DFT results

- Mn-decorated Σ9 (221)[1-10] symmetric tilt grain boundary in fcc Rh, Rh-site substitution, solute areal density 4.62 nm⁻²: r2SCAN nearest-neighbor Mn-Rh distance (shortest) 2.66 Å, nearest-neighbour Mn–Mn spacing (minimum) 2.69 Å, Bader-analysis charge state of the manganese solute (negative = electrons gained) 0.85 e, solute-induced expansion normal to the boundary (relative to the clean boundary) 0.00 Å, local magnetic moment on the Mn solute 3.74 Bohr magnetons